formula & symmetry & system & theory & remark & result \\
\hline
In at the Cu(111)/Ta-terminated rock-salt TaN(111) coincidence interface & - & 1 solute per 0.72 nm², 13:9 surface unit cell match, twist angle 13.9°, TaN strain -2.3% and -2.3% & DFT-PBEsol & the same calculation in r2SCAN missed its lab check; an idealized interface, with no sites tried inside the TaN; the partner has distorted; the conductor would break within itself first & Rice-Wang change in the work of separation per solute atom (negative if embrittling) (solute on the TaN fracture surface) -0.76 eV \\
amorphous In-Ga-Zn-O (In:Ga:Zn = 2:1:3) & - & O atom (bonded to 1 Ga and 2 Zn; to 1 Ga and 3 Zn without the defect; 3.01 Å from the defect) at an O vacancy (charge +2; the missing O was bonded to 2 In, 1 Ga and 1 Zn; nearest metals In at 2.4 Å, In at 2.5 Å, Zn at 2.6 Å, Ga at 2.8 Å and Zn at 2.9 Å) & LAK on r2SCAN geometries & such values missed their lab check; a learned potential made the glass & quadrupole coupling C_Q of ¹⁷O 3.57 MHz \\
polar Pca2₁ phase of HfO$_{2}$ with 6.25 cat.% Ti & - & Hf$_{30}$Ti$_{2}$O$_{64}$ SQS (one configuration), (001) film strained biaxially by -2%, collective polarization reversal, o-t-o path & HSE06 on r2SCAN+rVV10 geometries & - & calculated band gap (at the transition state) 4.8 eV \\
Ti at the coincidence interface of Rh(111) with β-Si3N4(0001) & - & one solute atom per 1.56 nm², matched at 25:3 surface cells, rotated by 30°, Si3N4 strained by 2% and 2% & DFT-r2SCAN & not checked against measurements; an idealized interface, with no sites tried inside the Si3N4; the host has moments that may be an artifact & free-surface segregation energy from a substitutional site in bulk Rh (negative if bound) (solute on the Rh fracture surface) -0.45 eV \\
an isolated pair of neutral Cd and Os atoms & - & lowest electronic state found, spin-unrestricted & scalar-relativistic r2SCAN & - & net number of unpaired spins (2 Å apart) 4; net number of unpaired spins (2.2 Å apart) 4; net number of unpaired spins (2.4 Å apart) 4; net number of unpaired spins (2.6 Å apart) 4 \\
reaction Ru(Me-amd)2(CO)2(g) + 2 AlH3(N(CH3)3)(g) → Ru(s) + 2 AlH2(Me-amd)(g) + 2 N(CH3)3(g) + 2 CO(g) + H2(g) & - & Me-amd: N,N'-dimethylacetamidinate & optB88-vdW//rev-vdW-DF2 & this method missed its lab check, putting depositions too far uphill & electronic reaction energy 0.71 eV; reaction free energy with each gas at 1 bar (200 °C) -2.37 eV; reaction free energy with each gas at 1 bar (300 °C) -2.95 eV; reaction free energy with each gas at 1 bar (400 °C) -3.52 eV \\
wurtzite GaN & P63mc & Si on N's site, net spin 1 μB at charge +4 and 0 μB at charge +3, in a metastable form at charge +4 & HISS & it has rearranged away from the named sites; one charge is never the lowest (negative U); the same atoms are lower as another defect; an unsure charge correction; such values missed their lab check & emission width at 0 K (electron capture at charge +4) 0.41 eV \\
amorphous SiO2 with 4.1 OH per nm² & - & band of the Si-O stretch of O bonded to Hf and Si (the lower in wavenumber of 2 such; one mode per cell) at the reacting site after the step O-H* + O-Hf(C5H5)(NMe2)2* → (O)2Hf(C5H5)(NMe2)* + HNMe2 (earlier: HfCp(NMe2)3 binds at O-H and loses NMe2 as HNMe2), 1.5 nm² cell & DFT-PBEsol & one small patch, and a learned potential made the glass; the product may have lower forms & mean length of the stretching bonds 1.632 Å \\
amorphous Si2N2O with 1.7 NH2, 3.4 OH and 3.4 NH per nm² & - & MoCl5 adsorbed, 1.18 nm² cell & r2SCAN+rVV10 & includes a surface proton's move; one patch of a glass that a learned potential made; the slab has a lower form & change in the cell's dipole moment on adsorption (positive if its positive end points outward) -0.66 e Å; zero-point correction to the adsorption energy 0.06 eV \\
activated complex for oxygen diffusion into the (111) face of iridium & - & O coverage 1.7 atoms/nm², between the most stable surface site and the most stable subsurface site up to 2.15 Å deep & rev-vdW-DF2 & - & height of O above the clean surface's top atoms 0.02 Å; distance from O to the nearest Ir 1.93 Å; Bader charge of O -0.87 e \\
InGaZnO$_{4}$:Ti (R3m, 25% substitution on the Zn site, [Ti] = 3.1×10²¹ cm⁻³) & - & crystal with separate Ga and Zn layers, neutral dopants in a periodic supercell, undoped r2SCAN lattice parameters, without SOC & TASK on r2SCAN geometries & not checked against measurements; dopant states pin the Fermi level, so the carrier count is an estimate & Fermi level above the conduction band edge 1.581 eV \\
threefold-coordinated Si with two C and one N neighbours and an unpaired dangling bond, near the nitrided SiO$_{2}$/4H-SiC(11-20) interface & - & 0.6 Å into the 4H-SiC from interface 1, total charge -1, reaction: Si-H + H in a bond of the channel → bare Si + H2 & HISS & one path at one site in one model; the same calculation in HSE06 missed its lab check & energy of the initial state relative to the neutral dangling bond alone, H2 in the gas and an electron at the conduction edge of 4H-SiC 1.05 eV; energy of the final state relative to the neutral dangling bond alone, H2 in the gas and an electron at the conduction edge of 4H-SiC -0.26 eV \\